First-principles data

CdZnSeS (P-4m2), 2 + 2 superlattice by Stillinger-Weber (force field) -> volume per atom 24 Å^3/atom